r²SCAN+rVV10 run on α-cristobalite SiO2(101) with 4.9 single silanols per nm², reaction O-MoCl4* + N2H4 → O-MoCl3(NHNH2)* + HCl (co-reactant's ligand exchange; following O-H* + MoCl5 → O-MoCl4* + HCl; the grafted Mo is bonded to one O of the surface), 1.63 nm² cell finished: Bader charge of reacting O (TS) = -1.38 e, Bader charge of reacting Mo (TS) = 2.25 e, Bader charge of reacting Cl (TS) = -0.61 e, Bader charge of reacting N (TS) = -0.80 e